First-principles data

LiHoO2 [No. 166] was studied in r2SCAN meta-GGA, where its density equals 7.05 g/cm^3 and its energy relative to competing phases equals 96 meV per atom.
La4InI5 [No. 12] was studied in optB86b-vdW, where its density equals 5.57 g/cm^3, its energy relative to competing phases equals 44 meV per atom and its density of states at the Fermi energy equals 0.70 per eV per atom.
Tl3Cu2O4Br [No. 123] was studied in r2SCAN+rVV10, where its density equals 8.90 g/cm^3, its energy relative to competing phases equals 75 meV per atom and its E_coh per atom equals 3.57 eV per atom.
LiSmSe2 [No. 166] was studied in DFT (PBE), where its density equals 5.38 g/cm^3.
Cs2RuCl4F2 [No. 139] was studied in r2SCAN+rVV10, where its density equals 3.72 g/cm^3, its energy relative to competing phases equals 13 meV per atom and its E_coh per atom equals 3.65 eV per atom.
Ag3RuO4 [No. 2] was studied in r2SCAN meta-GGA, where its density equals 7.49 g/cm^3, its energy relative to competing phases equals 1 meV per atom and its E_coh per atom equals 3.84 eV per atom.
CrGe2O6 [Amm2] was studied in r2SCAN+U, where its density equals 5.76 g/cm^3, its energy relative to competing phases equals 20 meV per atom and its density of states at the Fermi energy equals 0.11 per eV per atom.
Within r2SCAN meta-GGA, Nb3BeGa [No. 26] is found to have a density of 7.65 g/cm^3, an E_coh per atom of 5.51 eV per atom and a density of states at the Fermi energy of 0.483 per eV per atom.